Calculated properties

1. GeBi2Te4, isolated sheet: LDA (remark: doubtful) ionization potential (IP) 5.46 eV
2. AlSe, isolated sheet, +1.5% uniaxial strain along a shortest lattice vector, other dimensions held: PBEsol ionization potential (IP) 5.13 eV
3. SnPt2SSe5, isolated sheet: PBE (remark: doubtful) ionization potential (IP) 5.58 eV
4. MgO, isolated sheet: PBE ionization potential (IP) 5.21 eV
5. In5GaTe4Se2, isolated sheet, +1% biaxial strain in its plane: PBEsol ionization potential (IP) 5.49 eV
6. HfS2, sheet, -1% uniaxial strain along a shortest lattice vector: HSEsol ionization potential (IP) 6.96 eV
7. Sb2STe2, isolated sheet, +0.75% biaxial strain in its plane: PBEsol (remark: doubtful) ionization potential (IP) 4.95 eV
8. MoSe2, isolated sheet: HSE06 ionization potential (IP) 5.73 eV
9. HgI2, isolated sheet: PBEsol ionization potential (IP) 6.15 eV
10. GeSb2Se4, isolated sheet: HSE06@PBE (remark: doubtful) ionization potential (IP) 5.86 eV
11. CrBr3, isolated sheet, +0.5% biaxial strain in its plane: optB86b-vdW ionization potential (IP) 6.38 eV
12. SnPtSe4, isolated sheet, -1% biaxial strain in its plane: LDA ionization potential (IP) 5.56 eV